otherwise clean Si(001)-2×1, with its top layer of Ge, reaction SnH2* → SnH* + H* (decomposition of an adsorbed fragment; the group's H moves to a surface Ge atom that is two bonds from its site) bridging the two atoms of one dimer (Ge and Ge), 2.36 nm² cell by r2SCAN+rVV10 -> H-Ge distance at the transition state (a bond that the reaction forms) 2.03 Å, Sn-H distance at the transition state (a bond that the reaction breaks) 1.88 Å